First-principles data

Pt$_8$Sr$_3$BaGe$_2$Sb$_6$ [Fmm2] by DFT (PBEsol) (remark: doubtful: the cell and its end members may not have kept one structure) -> mixing energy relative to Ba$_2$Pt$_4$GeSb$_3$ and Sr$_2$Pt$_4$GeSb$_3$ in the P$\bar{4}$m2 structure -0.034 meV atom⁻¹